Computed values

At the PBEsol level, CuAlNBr (I2₁2₁2₁) (remark: doubtful: the gap is so narrow that the bands may be inverted) shows a hole effective mass (harmonic mean over directions) of 1.218 m_e. At the PBE level, ordered LuTa₀.₅Nb₀.₅O₄ (P2) (+2.4% (010) biaxial strain) (remark: doubtful) shows a hole effective mass (harmonic mean over directions) of 1.657 m_e and an energy difference ΔE with respect to the unstrained lattice of 12.40 meV atom⁻¹. At the PW91 level, matlockite-type SrFCl shows a hole effective mass (harmonic mean over directions) of 1.562 m_e. At the LDA level, Sc3AlO6 (R32) (remark: doubtful) shows a hole effective mass (harmonic mean over directions) of 1.308 m_e.